DFT results

We ran RPBE//rev-vdW-DF2 on the reaction CH2C(CH2)N* → CH2CN* + CH2* on Al-terminated NiAl(100) (remark: not checked against measurements) and found that its reaction energy (each species adsorbed separately) is 0.55 eV.
When the reaction H2O2* → OOH* + H* on Ir(111) precovered with 1.9 (Cp) per nm² (1.61 nm² cell) is calculated with r2SCAN+rVV10//rev-vdW-DF2 (remark: not checked against measurements; an adsorbed state may be short-lived; the layer has a lower arrangement that the search missed), the reaction energy (each species adsorbed separately) is -0.38 eV.
When the reaction SiH2Br2* → SiH2Br* + Br* on Mo(321) is calculated with RPBE//rev-vdW-DF2 (remark: not checked against measurements), the reaction energy (each species adsorbed separately) is -3.16 eV.
We ran RPBE//rev-vdW-DF2 on the bond scission of adsorbed C$_2$H$_5$ that gives CH$_3$CH* and H* on rhodium (100) (remark: not checked against measurements) and found that its reaction energy (each species adsorbed separately) is -0.20 eV.
When Si$_2$H$_6$* → SiH$_3$SiH$_2$* + H* on Si-precovered Co/Si-terminated CoSi(100) (13.7 Si/nm²) (1.17 nm² cell) is calculated with rev-vdW-DF2 (remark: not checked against measurements), the reaction energy (each species adsorbed separately) is -1.06 eV.
When the etch step (*NH)2(*O)SiF + HF(g) + HF(g) → (*NH)(*O)SiF2 + *NH2 + HF(g) (HF breaking the Si-N back bond, with a second HF as the proton's relay) on amorphous Si2N2O with 1.7 NH2, 3.4 OH and 3.4 NH per nm² (at the Si that starts bonded to F at 1.59, O at 1.64, N at 1.69 and N at 1.71 Å, whose 1.71 Å bond breaks, 1.18 nm² cell) is calculated with rev-vdW-DF2//r2SCAN+rVV10 (remark: not checked against measurements; its edge-sharing tetrahedra may be unusually reactive; one patch of a glass that a learned potential made; one site of one small amorphous model; the surface is metastable, as it has a lower form), the reaction energy (from the separated reactants to the separated products) is -1.15 eV, the reaction energy (from the separated reactants to the adsorbed products, before desorption) is -1.48 eV and the desorption energy of the gaseous product is 0.33 eV.
When CH₃CH(CH₃)NCC* dissociation into CH₃CH(CH₃)N* and C2* on the Co/Si-terminated CoSi₂(110) surface is calculated with optB88-vdW//rev-vdW-DF2 (remark: not checked against measurements), the reaction energy (each species adsorbed separately) is -0.42 eV.
When acac dissociation from adsorbed Al(acac)I2 to AlI$_2$* + acac* on Al-terminated Ni$_2$Al$_3$(10$\bar{1}$1) (acac: acetylacetonate) is calculated with r2SCAN+rVV10//rev-vdW-DF2 (remark: this method puts whole depositions too far uphill), the reaction energy (each species adsorbed separately) is 0.28 eV.
When SiH$_2$I$_2$* → SiHI$_2$* + H* on a NiSi(111) slab (Ni/Si-terminated) with a preadsorbed EtCp coverage of 1.9 nm⁻² (1.54 nm² cell) is calculated with rev-vdW-DF2 (remark: not checked against measurements), the reaction energy (each species adsorbed separately) is -1.11 eV.
We ran HSE06-D3(BJ)//r2SCAN+rVV10 on the etch step *YF3 + *O + HF(g) + HF(g) → *YF3-F + *O-H + HF(g) (HF splitting its H-F bond over YF3 and O, with a second HF as the proton's relay) on fluorinated (111) surface of bixbyite Y$_2$O$_3$ (9.3 F per nm²) (1.94 nm² cell) (remark: not checked against measurements; an adsorbed atom ends beneath the surface; the surface has many forms, and lower ones may exist) and found that its reaction energy (from the separated reactants to the separated products, at the best site found) is -0.62 eV.
When the etch step *AlF2 + *O + HF(g) + HF(g) → *AlF2-F + *O-H + HF(g) (HF splitting its H-F bond over AlF2 and O, with a second HF as the proton's relay) on amorphous Al$_2$O$_3$ with an areal fluorine density of 7.2 atoms/nm² (at a site with one Al that starts bonded to F at 1.65, F at 1.72, O at 1.79 and O at 1.82 Å, 1.11 nm² cell) is calculated with r2SCAN+rVV10 (remark: not checked against measurements; one patch of a glass that a learned potential made; one site of one small amorphous model; other bonds change too; the surface is metastable, as it has a lower form), the reaction energy (from the separated reactants to the separated products, at the best site found) is -2.09 eV.
When the reaction F* + H* → HF(g) (recombinative desorption) at the two atoms of one dimer (Si-F and Si-H) on otherwise chlorine-terminated Si(001)-2×1 surface (2.36 nm² cell) is calculated with HSE06-D3(BJ)//r2SCAN+rVV10 (remark: not checked against measurements), the reaction energy (to the separated products) is 3.03 eV, the reaction energy (to the adsorbed products, before desorption) is 2.61 eV and the desorption energy of the gaseous product is 0.42 eV.